Formula, System, Functional, Remark, Result
wurtzite AlN with Er on 8.33% of the cation sites, "stress-free, one quasi-random Al44Er4N48 cell, single domain", DFT (LDA), the same calculation in r2SCAN+rVV10 missed its lab check, "piezoelectric strain coefficient d33 8.5 pm/V; piezoelectric strain coefficient d31 -3.5 pm/V; piezoelectric strain coefficient d15 -3.5 pm/V; piezoelectric strain coefficient d33,f of a laterally clamped film, along c 5.83 pm/V"
dissociative attachment of an electron to an isolated TaF5(thf) molecule to give atomic fluorine and a TaF4(thf)⁻ anion made up of loosely bound fragments, thf: tetrahydrofuran, ωB97M-V//ωB97X-D3(BJ), not checked against measurements, 0 K thermochemical threshold energy 5.02 eV
interstitial O in a stack of monoclinic HfO2(001) sandwiched between TaN(001) electrodes, "in the electrode, 3.4 Å from interface 1, 7.5×10¹³ cm⁻²", DFT-r2SCAN, one site in one model; unstable Bader basins, Bader charge on O -1.29 e
"SiO2(0001) (α-quartz, 9.7 geminal SiOH/nm²)", "ordered monolayer of the silanetriol C8H20O3Si (O-H* + R-Si(OH)3 → O-Si(OH)2R* + H2O, R = octyl), molecules packed at 4.87 per nm², 1 to a cell", r²SCAN+rVV10 on rev-vdW-DF2 geometries, this kind of calculation missed its lab check; such changes were mostly too negative; the silanes aren't cross-linked, Φ_coated − Φ_uncoated (step in E_vac at zero band bending) -0.96 eV